DFT results

cleavage of CH3Cl* into CH3* and Cl* on Al/Cu-terminated η2-CuAl(001) (setting with b shortest and a longest)
functional: rev-vdW-DF2
d(C–Cl) at the transition state for the bond being cleaved: 2.34 angstrom
absolute value of the transition-state imaginary frequency, frozen slab: 301 1/cm
total net Bader charge of the adsorbed species in the TS geometry: -0.62 e
ZPE(TS) − ZPE(reactant state): -0.10 eV